Calculations on Al₂₃V₄ [P6₃/mmc] with r²SCAN yield a V root mean square displacement (1D RMSD) at 0 K of 0.038 Å and an Al root mean square displacement (1D RMSD) at 0 K of 0.053 Å.